First-principles data

formula & space group & theory & shear modulus G [GPa] & Young's modulus E [GPa] \\
\hline
ZrRuPo & F$\bar{4}$3m, no. 216 & r2SCAN & 53 & 142 \\